DFT results

[PBE0-D3(BJ)//ωB97X-D3(BJ)] gas-phase dissociative ionization e⁻ + Co(allyl)(CO)2 → Co(allyl)(CO) + CO⁺ + 2 e⁻ (remark: not checked against measurements; the double hybrid and the other functionals disagree): Eth (thermochemical, 0 K) = 15.55 eV
[r2SCAN] amorphous mixed oxide of indium, gallium and zinc in the atomic proportions 1:2:1, O atom (bonded to 2 In, 1 Ga and 1 Zn; to 2 In and 1 Ga without the defect; 3.93 Å from the defect) at an O vacancy holding two H (charge +2; as one H on metal and a hydroxyl; the missing O was bonded to 2 In, 1 Ga and 1 Zn; nearest metals Zn at 2.0 Å, Ga at 2.1 Å, In at 2.5 Å, In at 2.9 Å and Ga at 3.2 Å) (remark: such values missed their lab check; a learned potential made the glass): C_Q (e²qQ/h) of ¹⁷O = 3.77 MHz, EFG asymmetry parameter η = 0.17
[PBEsol] HfO2 with the monoclinic P21/c structure and 6.25% cationic substitution by Ce, epitaxially strained to the (111) plane of the polar phase at +3% biaxial strain, in its own lowest-energy orientation, single Hf30Ce2O64 SQS (remark: not checked against measurements): average low-frequency dielectric constant at constant strain = 20.7, out-of-plane static permittivity at fixed strain, long axis about 55° and twofold axis about 55° from the film normal, with the normal inside the obtuse monoclinic angle = 20.9, mean high-frequency relative permittivity = 5.26, lowest eigenvalue of the clamped static dielectric tensor = 17.0, ε2^S (static, ε1^S ≤ ε2^S ≤ ε3^S, principal values) = 21.6, largest principal low-frequency dielectric constant, clamped (fixed strain) = 23.4
[optB88-vdW//rev-vdW-DF2] Al(CH3)3Cl(ads) → Al(CH3)2Cl(ads) + CH3(ads) on Al-terminated theta-CuAl2(001) (remark: this method puts whole depositions too far uphill): ΔE of reaction with adsorbates at infinite separation = -0.53 eV
[r²SCAN+rVV10] amorphous TiO2, reaction Ti-O + H2 → Ti-H + H-O of one molecule with one Ti-O bond, at one 2.22 Å bond picked as typical, with the attacked Ti bonded to 6 O, and the leaving O to 4 Ti at angles of 101°, 109° and 141° to the bond, with the molecule beside it, before it reacts (remark: a learned potential made the glass): Ti–O distance for the scissile bond (attacked to departing atom) = 2.23 Å, Ti–H distance (attacked atom to the molecule's attacking atom) = 4.90 Å, distance d(H–H) between the molecule's attacking atom and the atom being transferred = 0.75 Å, distance between the leaving O and the transferred H = 3.77 Å
[ωB97M-V//r²SCAN+rVV10 with a CCSD(T) cluster correction] H-terminated Si(001)-(2×1) except at the reaction site, reaction Ge2H6(g) → GeH3* + GeH3* (dissociative adsorption; GeH3 goes to the Si atom and GeH3 to the C atom) at the two atoms of one dimer (bare Si and bare C), 2.36 nm² surface cell (remark: not checked against measurements; other bonds change too; the product isn't quite the equation's): energy change on going from the separated reactants to the product = -1.05 eV
[ωB97X-D3(BJ)] gaseous InO2⁺, singlet, cation of: indium dioxide (remark: a ground state's spin is unsure): harm. freq. (mode 1/4, ascending) = 145 cm-1, harm. freq. (mode 2/4, ascending) = 146 cm-1, harm. freq. (mode 3/4, ascending) = 611 cm-1, harm. freq. (mode 4/4, ascending) = 730 cm-1
[optB86b-vdW on r²SCAN geometries] dititanium nitride in #136, Mo diffusion by exchange with a vacancy, on the Ti sublattice, in a pair with one Ti vacancy (remark: not checked against measurements): solute–vacancy binding enthalpy at 0 K (positive when the pair is bound) = 0.22 eV